Simulation summary

compound  symmetry  case  method  result
InGa5P2Sb4  P3m1  on the lattice of InGa5P2As4  HSE06 hybrid DFT  mean density of states in a window of roughly ±0.4 eV centred on E$_{F}$ 0.071 states/eV per atom
Al$_{8}$Ta$_{2}$W  C2/m  uniaxially strained by -1% along [001]  AM05  mean density of states in a window of roughly ±0.4 eV centred on E$_{F}$ 0.394 states/eV per atom
HgBe2S2Te  P3m1  -  r2SCAN-L  mean density of states in a window of roughly ±0.4 eV centred on E$_{F}$ 0.268 states/eV per atom
Mo$_{3}$NbSSe$_{7}$  P3m1  -  DFT-LDA  mean density of states in a window of roughly ±0.4 eV centred on E$_{F}$ 0.252 states/eV per atom
Zn$_{3}$FeO$_{4}$  Amm2  120° spin spiral  DFT-LDA  mean density of states in a window of roughly ±0.4 eV centred on E$_{F}$ 0.408 states/eV per atom; largest local magnetic moment (spin contribution) 3.440 μB; relative energy ΔE (FM start = 0) 26.01 meV per Fe atom
Al$_{5}$NbTi$_{6}$  P2/m  -  r2SCAN-L  mean density of states in a window of roughly ±0.4 eV centred on E$_{F}$ 0.828 states/eV per atom
CrInO$_{2}$  C2/m  +1.5% equibiaxial strain in (010), other strain components zero  DFT (PBEsol)  mean density of states in a window of roughly ±0.4 eV centred on E$_{F}$ 0.404 states/eV per atom; largest local magnetic moment (spin contribution) 2.649 μB; E$_{strained}$ − E$_{unstrained}$ 5.234 meV atom⁻¹; average in-plane normal stress (+ tensile, − compressive) 4.408 GPa
MgAl2Nb6C3  Cm  Cm order with 33% unlike pairs  r2SCAN+D3(BJ)  mean density of states in a window of roughly ±0.4 eV centred on E$_{F}$ 0.389 states/eV per atom; total energy minus that of the Cm configuration in which 67% of pairs are unlike 6.112 meV atom⁻¹
gamma-In$_{4}$Au$_{9}$  -  +3% equibiaxial strain in (001), other strain components zero  BEEF-vdW  mean density of states in a window of roughly ±0.4 eV centred on E$_{F}$ 0.309 states/eV per atom; E$_{strained}$ − E$_{unstrained}$ 16.54 meV atom⁻¹; average in-plane normal stress (+ tensile, − compressive) 3.840 GPa
CuGeSiP$_{3}$  Cm  under biaxial strain of -0.75% in the (100) plane  r2SCAN meta-GGA  mean density of states in a window of roughly ±0.4 eV centred on E$_{F}$ 0.162 states/eV per atom; E$_{strained}$ − E$_{unstrained}$ 1.384 meV atom⁻¹; average in-plane normal stress (+ tensile, − compressive) -1.513 GPa
PbAs  C2/m  -  optPBE-vdW  mean density of states in a window of roughly ±0.4 eV centred on E$_{F}$ 0.262 states/eV per atom
MoZn12  Im-3  -  r2SCAN meta-GGA  mean density of states in a window of roughly ±0.4 eV centred on E$_{F}$ 0.292 states/eV per atom